r²SCAN+rVV10 predicts that Pt3TeO2Se3 in Cm has an average nearest-neighbor distance around O (CN = 3) of 2.159 Å.

HSE06 gives ZnGaAlS3O in P1 an average nearest-neighbor distance around O (CN = 3) of 1.898 Å.